First-principles data

| Compound | Symmetry | System | Method | Remark | Result |
|---|---|---|---|---|---|
| monoclinic HfO2 | #14 | Ca(Hf)-F(O), charge 0, spin 1/2, on the O site with 3 Hf at a mean 2.08 Å, about C1 symmetry, nucleus: O with 2 Hf at 2.04 to 2.12 Å, 1 O at 2.13 Å and 1 Ca at 2.35 Å, with the most spin | DD-PBE0 on HSE06 geometries | this charge is never the stable one | ¹⁷O Fermi contact term -44.0 MHz; anisotropic part b of the ¹⁷O hyperfine interaction (A∥ = a_iso + 2b) -96.2 MHz; C_Q(¹⁷O) -10.5 MHz; ∫(ρ↑ − ρ↓) dV over the atom's Voronoi cell 0.605 electrons |
| alpha-Al2O3 | - | Zn(Al)-V(O), charge 0, spin 1/2, about C1 symmetry, nucleus: O with 4 Al at 1.87 to 1.98 Å, 3.9 Å from the atom with the most spin | DD-PBE0 on HSE06 geometries | - | ¹⁷O Fermi contact term -23.4 MHz; anisotropic part b of the ¹⁷O hyperfine interaction (A∥ = a_iso + 2b) -4.62 MHz; C_Q(¹⁷O) 2.62 MHz; ∫(ρ↑ − ρ↓) dV over the atom's Voronoi cell 0.038 electrons |
| InGaZnO4 in the R3m structure with 11.1% P occupancy of the Ga positions (dopant density 1.4×10²¹ cm⁻³) | - | crystal with separate Ga and Zn layers, neutral dopants in a periodic supercell, undoped r2SCAN lattice parameters, C_s site symmetry, without SOC | HSE06 on r2SCAN geometries | not checked against measurements; another form is close in energy, and other methods may prefer it | penetration of the Fermi level into the rigid conduction band of the undoped host filled with as many electrons 1.896 eV; rigid-band density of states at the Fermi level of the undoped host at the same electron concentration 3e+21 per eV per cm³ |
| amorphous multicomponent oxide with In, Ga and Zn cations in a mole ratio of 3:2:1 | - | O atom (bonded to 3 In; 3.23 Å from the defect) at interstitial H (charge -1; as H on metal; nearest metals Ga at 1.7 Å, Ga at 1.9 Å, Ga at 2.8 Å, Ga at 2.9 Å and In at 3.3 Å) | DFT (r2SCAN) | such values missed their lab check; a learned potential made the glass; usually not the lowest form at this charge | ¹⁷O C_Q 4.63 MHz; EFG asymmetry parameter η 0.03 |